{"compound": "copper nickel bromide (Cu3NiBr8)", "space_group": "#12", "method": "r2SCAN+U+rVV10", "mean electron mass [electron masses]": 5.90}
{"compound": "P4S6 (tetraphosphorus hexasulfide)", "space_group": "#11", "method": "r2SCAN+rVV10", "mean electron mass [electron masses]": 1.00}
{"compound": "rubidium gold bromide (RbAuBr3)", "space_group": "#12", "method": "r2SCAN+rVV10", "mean electron mass [electron masses]": 0.19}
{"compound": "yttrium zirconium oxide (Y4Zr3O12)", "space_group": "#2", "method": "DFT (r2SCAN)", "mean electron mass [electron masses]": 7.20}
{"compound": "C23H24Cl2CoN5O2P", "space_group": "#1", "method": "r2SCAN+rVV10", "mean electron mass [electron masses]": 22.00}
{"compound": "lithium calcium manganese chloride (Li2CaMnCl8)", "space_group": "#2", "method": "r2SCAN+U+rVV10", "mean electron mass [electron masses]": 1.90}
{"compound": "Li2AlB5O10", "space_group": "P21/c", "method": "DFT (r2SCAN)", "mean electron mass [electron masses]": 0.63}
{"compound": "UCl3F", "space_group": "#12", "method": "r2SCAN+rVV10", "mean electron mass [electron masses]": 9.00}
{"compound": "calcium gallium ruthenium oxide (Ca2GaRuO6)", "space_group": "#14", "method": "DFT (r2SCAN)", "mean electron mass [electron masses]": 2.30}
{"compound": "potassium cerium nitride (KCe2N3)", "space_group": "#194", "method": "DFT (r2SCAN)", "mean electron mass [electron masses]": 12.00}
{"compound": "C7H6BNO2", "space_group": "#43", "method": "r2SCAN+rVV10", "mean electron mass [electron masses]": 18.00}
{"compound": "lithium indium osmium oxide (Li4InOsO6)", "space_group": "#5", "method": "DFT (r2SCAN)", "mean electron mass [electron masses]": 5.60}
{"compound": "Ti4OS8Cl6", "space_group": "#15", "method": "r2SCAN+rVV10", "mean electron mass [electron masses]": 6.10}
{"compound": "potassium thallium zirconium oxide (K3Tl3ZrO8)", "space_group": "#166", "method": "DFT (r2SCAN)", "mean electron mass [electron masses]": 0.36}
{"compound": "potassium mercury platinum chloride (K2Hg2PtCl8)", "space_group": "#12", "method": "r2SCAN+rVV10", "mean electron mass [electron masses]": 0.84}
{"compound": "FrOH·H2O", "space_group": "#38", "method": "DFT (r2SCAN)", "mean electron mass [electron masses]": 0.36}